Computed values

[v2-sregTM] Fe3Ni2Cu (C2): density of states N(E) averaged over approximately EF ± 0.4 eV = 0.812 states/eV per atom, spin polarization ratio near the Fermi energy = -57.78 %, largest local spin magnetic moment μ_spin = 2.639 Bohr magnetons
[HISS] YAl6 (P4/nbm): density of states N(E) averaged over approximately EF ± 0.4 eV = 0.203 states/eV per atom
[r²SCAN] PdNiSn2 (P4mm): density of states N(E) averaged over approximately EF ± 0.4 eV = 0.361 states/eV per atom
[mBEEF] In3GaP2Sb2 (Pm), neutral point defect V_{Sb} (next to 1 Ga and 3 In), 32-atom cell: density of states N(E) averaged over approximately EF ± 0.4 eV = 0.126 states/eV per atom
[PBEsol] cubic Laves phase TiCo2, point defect Re_{Ti}, 12.5% Re: density of states N(E) averaged over approximately EF ± 0.4 eV = 1.433 states/eV per atom, spin polarization ratio near the Fermi energy = -14.63 %, largest local spin magnetic moment μ_spin = 0.518 Bohr magnetons
[r²SCAN] VTaMo2O10 (P4mm), point defect W_{Mo}, 1 in 4 (remark: doubtful: the cells may differ in a second way, such as a distortion that only some of them made, so their differences needn't come from the stated change): density of states N(E) averaged over approximately EF ± 0.4 eV = 0.208 states/eV per atom, spin polarization ratio near the Fermi energy = 16.08 %, total magnetization of the cell = 2.906 Bohr magnetons, largest local spin magnetic moment μ_spin = 0.794 Bohr magnetons
[rev-vdW-DF2] RhPt5In2 (Pbam), neutral point defect V_{Pt} (site 3 of 3), 32-atom cell: density of states N(E) averaged over approximately EF ± 0.4 eV = 0.806 states/eV per atom
[HSE06] Au13Ag3 (Amm2), neutral point defect V_{Au} (site 1 of 7), 32-atom cell: density of states N(E) averaged over approximately EF ± 0.4 eV = 0.227 states/eV per atom